Simulation summary

- orthorhombic RhPt3Al in #63: r²SCAN g(E_F) 0.80 per eV per atom
- tetragonal Mg2Rh5GeP2 in #127: r²SCAN g(E_F) 0.33 per eV per atom
- Ca3LaFe4O12 in Pm: r²SCAN+U g(E_F) 0.032 per eV per atom
- orthorhombic TiPt2Al2 in #59: r²SCAN g(E_F) 0.46 per eV per atom
- hexagonal TiNiC in #189: r²SCAN g(E_F) 0.23 per eV per atom
- orthorhombic NbW14Mo in #65: r²SCAN g(E_F) 0.34 per eV per atom
- hexagonal Sc3RuGa3Ge2 in #189: r²SCAN g(E_F) 0.25 per eV per atom
- hexagonal ErNi4B in #191: r²SCAN g(E_F) 0.37 per eV per atom
- tetragonal SrNiIrP2 in #119: r²SCAN g(E_F) 0.60 per eV per atom
- trigonal Co2Al2Si in #164: r²SCAN g(E_F) 0.59 per eV per atom
- monoclinic La4RuZn in #15: r²SCAN g(E_F) 1.08 per eV per atom
- orthorhombic SrMgAgAl2 in #44: r²SCAN g(E_F) 0.45 per eV per atom
- monoclinic MgNiIn in #11: r²SCAN g(E_F) 0.41 per eV per atom
- monoclinic Sc3O2Se2 in #12: r²SCAN g(E_F) 0.49 per eV per atom
- monoclinic Ti2Te3Se in #6: r²SCAN+rVV10 g(E_F) 0.34 per eV per atom
- monoclinic Ba2In2Al in #12: r²SCAN g(E_F) 0.44 per eV per atom
- monoclinic Ba2AcRhO6 in #12: r²SCAN g(E_F) 0.32 per eV per atom
- tetragonal Mn2FeNiN in #123: r²SCAN g(E_F) 0.34 per eV per atom
- orthorhombic Ti4AuZn3 in #51: r²SCAN g(E_F) 0.49 per eV per atom
- Sc3MoB7 in Cmcm: r²SCAN g(E_F) 0.14 per eV per atom
- orthorhombic PrPdGa in #62: r²SCAN g(E_F) 0.58 per eV per atom
- tetragonal Ti5Si2Bi in #140: r²SCAN g(E_F) 0.84 per eV per atom
- orthorhombic Zr3CoGe2 in #62: r²SCAN g(E_F) 0.53 per eV per atom
- hexagonal CaCdPb in #189: r²SCAN g(E_F) 0.18 per eV per atom